Calculated properties

## zinc blende GeSi, substitutional H impurity at the Ge site
r2SCAN with HSE06 band edges results
zero-phonon line (ZPL) for electron capture at q = 0: 0.63 eV
Franck–Condon relaxation energy on electron trapping by the 0 charge state: 0.27 eV
mean energy of the phonons coupled to electron capture by a center of charge 0: 31 meV
lower limit of the Huang-Rhys parameter for electron capture at q = 0: 8.6
classical electron capture barrier ΔE$_b$ (initial charge 0): 0.13 eV
full width at half maximum of the emission band at room temperature for electron capture at charge 0: 0.29 eV